Computed values

We ran rev-vdW-DF2 on Al(CH3CH(CH2)CH3)3 adsorbed on Al-terminated θ-CuAl2(001) precovered with 1.1 iPr-amd per nm² (1.83 nm² cell, iPr-amd: N,N'-diisopropylacetamidinate) (remark: an adsorbed state may be short-lived) and found that its longest Al-C bond length in the adsorbate is 2.01 Å and its longest C-C bond length in the adsorbate is 1.55 Å.